Calculated properties

With PBE0-D3(BJ)/SMD//B3LYP-D4, we obtain for the cleavage of the Y–O bond by aqueous F⁻ in the Y(OH)₂(H₂O)-OY(OH)₂(H₂O) cluster model of Y₂O₃ (3 further explicit waters, etchant at 1 mol/L, a path on which the metal first binds the new group) (remark: this method missed its lab check; the change with temperature is unreliable; the metal has fewer neighbors than in many solids, so may react far more easily than its film; the metal may hold too few waters; ωB97M-V's barriers on metals are below measured ones; forms with a further bridge, which can be much lower, were left out) a log10(k_Eyring/s⁻¹) per bond at 80 °C with 1 mol/L etchant of 4.4. Calculations on the cleavage of the Si-N bond in Si(NH₂)₂(OH)-NHSiH₃ (a Si3N4 model cluster) by aqueous F⁻ (3 further explicit waters, etchant at 1 mol/L, associative path) with r2SCAN-D4/SMD//B3LYP-D4 (remark: this method missed its lab check; the change with temperature is unreliable; ωB97M-V's Si-N barriers are far below those from measured etch rates) yield a log10(k_Eyring/s⁻¹) per bond at 80 °C with 1 mol/L etchant of 2.5. With PBE0-D3(BJ)/SMD//B3LYP-D4, we obtain for Sn–O bond cleavage in Sn(OH)₃-OSn(OH)₂CH₃ (tin-oxo photoresist cluster model) by HCl in aqueous solution (3 further explicit waters, etchant at 1 mol/L, its parts already together, a path on which the metal first binds the new group) (remark: this method missed its lab check; the change with temperature is unreliable; the metal has fewer neighbors than in many solids, so may react far more easily than its film; the metal may hold too few waters; ωB97M-V's barriers on metals are below measured ones; forms with a further bridge, which can be much lower, were left out) a log10 of the pseudo-first-order Eyring rate constant per bond in s⁻¹ at 80 °C and 1 mol/L preassociated etchant of 8.9. With r2SCAN-D4/SMD//B3LYP-D4, we obtain for Hf–O bond cleavage in Hf(OH)₃-OHf(OH)₃ (a cluster model of HfO₂) by NH₃ in aqueous solution (3 further explicit waters, etchant at 1 mol/L, a path on which the metal first binds the new group) (remark: this method missed its lab check; the change with temperature is unreliable; the metal has fewer neighbors than in many solids, so may react far more easily than its film; the metal may hold too few waters; ωB97M-V's barriers on metals are below measured ones; forms with a further bridge, which can be much lower, were left out) a log10(k_Eyring/s⁻¹) per bond at 80 °C with 1 mol/L etchant of 3.5. Calculations on OH⁻-mediated Ge–Si bond scission in the SiGe model cluster GeH₂(SiH₃)-SiH₃ in water (3 further explicit waters, etchant at 1 mol/L, direct path with no adduct) with LC-ωPBE-D3(BJ)/SMD//B3LYP-D4 (remark: this method missed its lab check; the change with temperature is unreliable; ωB97M-V's barriers for Ge and SiGe are far above those from measured etch rates) yield a log10(k_Eyring/s⁻¹) per bond at 80 °C with 1 mol/L etchant of -8.5. Calculations on Si–Si bond rupture in aqueous medium with HF as the etching species (silicon represented by the cluster Si(SiH₃)₂(OH)–SiH₃) (2 further explicit waters, etchant at 1 mol/L, associative path) with ωB97M-V/C-PCM//B3LYP-D4 (remark: this method missed its lab check; the change with temperature is unreliable) yield a log10(k_Eyring/s⁻¹) per bond at 80 °C with 1 mol/L etchant of -6.5. Calculations on hydrolysis of the Ga–P bond in the GaP cluster model Ga(OH)₂(H₂O)-PH₂ by H2O in aqueous solution (1 further explicit water, in pure water, hydrolysis) with r2SCAN-D4/SMD//B3LYP-D4 (remark: this method missed its lab check; the change with temperature is unreliable; the metal has fewer neighbors than in many solids, so may react far more easily than its film; the metal may hold too few waters; ωB97M-V's barriers on metals are below measured ones) yield a base-10 logarithm of the per-bond Eyring rate (s⁻¹) in neat water at 80 °C of 4.4 and a base-10 logarithm of the per-bond Eyring rate (s⁻¹) in neat water at 160 °C of 4.6. With r2SCAN-D4/SMD//B3LYP-D4, we obtain for the aqueous cleavage of the Si-Si bond of Si(OSiH3)(SiH3)2-SiH3 (a cluster model of silicon under its native oxide) by HF2⁻ (3 further explicit waters, etchant at 1 mol/L, direct path with no adduct) (remark: this method missed its lab check; the change with temperature is unreliable; B3LYP-D4 and ωB97M-V disagree, so the saddle may be misplaced; a lower path may exist) a log10(k_Eyring/s⁻¹) per bond at 80 °C with 1 mol/L etchant of -3.1.